Calculated properties

* orthorhombic intermetallic La6Ag5Al [No. 65]: BLYP (remark: doubtful: it includes the strain energy of another functional's geometry) E_form -0.3 eV per atom
* LaRh2Zn5 [Immm]: HSE06 (remark: doubtful: it includes the strain energy of another functional's geometry) E_form -0.5 eV per atom
* Ag3InTiSe4 [P-43m]: WC (remark: doubtful: it includes the strain energy of another functional's geometry) E_form -0.4 eV per atom
* Cs2SnF6 [P-3m1]: LDA E_form -3.0 eV per atom
* AuInBi [P63mc]: HSE06 (remark: doubtful: it includes the strain energy of another functional's geometry) E_form -0.1 eV per atom
* BaSrAl4S4Se4 [C222]: r2SCAN E_form -1.6 eV per atom
* monoclinic WTi2SiC4 [No. 6]: r2SCAN E_form -0.1 eV per atom
* orthorhombic B3AlNP3 [No. 38]: HSE06 E_form -0.5 eV per atom